HSE06 on r²SCAN+rVV10 geometries run on anatase-type TiO₂ containing 1 interstitial H and 1 Ti-site Dy for every 16 formula units, lowest arrangement found, stress-free, space group Pm (remark: not checked against measurements; 4f levels left out) finished: calculated band gap = 3.72 eV
HSE06 on r²SCAN+rVV10 geometries run on wurtzite Al₀.₇₅Sc₀.₂₅N co-doped with Zn (4.17% of cation sites) and Zr (4.17% of cation sites), stress-free, one quasi-random Al32Sc12Zr2Zn2N48 cell, uniform polarization reversal through the layered hexagonal structure finished: calculated band gap (at the transition state) = 2.98 eV